Calculated properties

- SrTa2O6 (P4/mmm), neutral Sr interstitial, 36-atom cell, from the pure elements: PBEsol E_f -2.79 eV